Simulation summary

Within r²SCAN+U, orthorhombic CuPdO2 (Pmna) is found to have a calculated direct gap Eg^dir of 1.07 eV. Within HSE06, orthorhombic CH2BN (Pmm2) is found to have a calculated direct gap Eg^dir of 5.95 eV. MgSeO3 (Pnma) was studied in HSE06, where its calculated direct gap Eg^dir equals 5.92 eV and its calculated band gap including spin-orbit coupling equals 5.59 eV. Within HSE06, monoclinic ZnGaAlSiN4 (Pc) is found to have a calculated direct gap Eg^dir of 4.87 eV and a calculated band gap including spin-orbit coupling of 4.75 eV. As measured, GaP (zincblende, F-43m) has a smallest direct gap of 2.8 eV (Γ15v to Γ1c). Within r²SCAN, tetragonal gallium phosphide (P42/mnm) is found to have a calculated direct gap Eg^dir of 1.64 eV. CuHg2GaSe4 (I-42m) was studied in HSE06, where its calculated direct gap Eg^dir equals 0.51 eV, its calculated band gap including spin-orbit coupling equals 0.41 eV, its ρ equals 6.89 g cm⁻³ and its energy relative to competing phases equals 16 meV atom⁻¹. GeWO4 (P-421m) was studied in r²SCANh, where its calculated direct gap Eg^dir equals 1.04 eV, its calculated band gap including spin-orbit coupling equals 0.99 eV and its ρ equals 8.70 g cm⁻³. orthorhombic PtSnO4 (Pnma) was studied in HSE06, where its calculated direct gap Eg^dir equals 2.49 eV. Within HSE06, Y2HfS5 (Pnma) is found to have a calculated direct gap Eg^dir of 2.03 eV. Experimentally, PtI2 (P21/c) has a density of 7.65 g/cm³. rhombohedral platinum(II) iodide (R-3) was studied in HSE06+D3, where its calculated direct gap Eg^dir equals 1.66 eV, its ρ equals 8.12 g cm⁻³ and its energy relative to competing phases equals 40 meV atom⁻¹. Within r²SCAN+rVV10, orthorhombic LiSiB6 (Cmce) is found to have a calculated direct gap Eg^dir of 2.40 eV. triclinic ordered ReSe0.5S1.5 (P-1) was studied in HSE06, where its calculated direct gap Eg^dir equals 1.70 eV.